| Formula | Symmetry | Method | Remark | Enthalpy of formation [eV/atom] |
|---|---|---|---|---|
| ordered PbGe0.5Si0.5 | R3m | LDA | - | 0.24 |
| Cd5SSe2Te2 | Imm2 | r²SCAN | - | -0.66 |
| Al2CaHfO6 | Imm2 | MACE-MPA-0 (machine-learned potential) | - | -3.25 |
| AlBiLaO6Sc | R3 | SevenNet-l3i5 (machine-learned potential) | - | -2.62 |
| GeInScTe4 | R3m | LDA | - | -0.54 |
| ordered Ga0.5Al0.5Sb | Pmn2_1 | GGA-PBE | - | -0.16 |
| S3SiZn | R3c | PET-OMat-S (machine-learned potential) | - | -0.38 |
| ordered PbS0.5Se0.5 | R-3m | GGA-PBEsol | - | -0.54 |
| AlCl6Sc | R3 | PET-OMat-S+D3(BJ) (machine-learned potential) | - | -2.12 |
| Mo3N4Ta | P-3m1 | MACE-MPA-0 (machine-learned potential) | - | -0.54 |
| TaVCSi | R3m | TPSS | doubtful: it includes the strain energy of another functional's geometry | -0.44 |
| AlTaSe4 | P-6m2 | r²SCAN+rVV10 | doubtful: it includes the strain energy of another functional's geometry | -0.66 |
| ordered MoSe1.5Te0.5 | P3m1 | LDA | doubtful: it includes the strain energy of another functional's geometry | -0.58 |
| ordered Ga0.6Al0.4P0.2As0.8 | R3m | PBE+D3(BJ) | - | -0.38 |
| InZn5 | R32 | PET-OMAD-S (machine-learned potential) | - | 0.07 |
| cubic Cl3CsHg | Pm-3m | PET-OMAD-S (machine-learned potential) | - | -1.24 |